Task: estimate the LAK result for NiFe2 [Fm-3m].
Answer: magnetic moment per atom 2.29 Bohr magnetons per atom

Task: estimate the LDA result for MnSbO3 [P4mm].
Answer: magnetic moment per atom 0.00 Bohr magnetons per atom

Q: What does PBE+U give for Na2Co2B2O7 [P-31c]?
A: The magnetic moment per atom is 0.61 Bohr magnetons per atom.

Q: What does PBEsol give for Ru3Sn2 [R-3m]?
A: The magnetic moment per atom is 0.19 Bohr magnetons per atom.

Q: What does PBE give for Mn5Al2B2C [R-3m]?
A: The magnetic moment per atom is 0.88 Bohr magnetons per atom.

Task: estimate the PBE+U result for BaMn3O4 [R-3c].
Answer: magnetic moment per atom 0.00 Bohr magnetons per atom

Q: What does PBE give for Mg2MnB6 [C2/m]?
A: The magnetic moment per atom is 0.30 Bohr magnetons per atom.

Q: What does PBE+U give for ScMn4B3O10 [Cm]?
A: The magnetic moment per atom is 0.00 Bohr magnetons per atom.